Computed values

tetragonal Cd<sub>3</sub>PtAu<sub>2</sub> (P4/mmm) was studied in r²SCAN, where its formation energy equals -0.3 eV/atom.
Within PET-OMat-S (machine-learned potential), TiWNiAl5 (P2) is found to have a formation energy of -0.3 eV/atom.
Within RPA@r2SCAN, hexagonal Ta<sub>4</sub>V<sub>3</sub> (P6/mmm) is found to have a formation energy of 0.0 eV/atom.
Within SCAN+rVV10, orthorhombic TiPtO<sub>4</sub> (Cmmm) is found to have a formation energy of -2.1 eV/atom.